According to PET-OMat-S (machine-learned potential), tetragonal NiV₂ in I4/mcm (remark: without LO-TO splitting) has a highest Γ-point phonon frequency of 394 cm-1.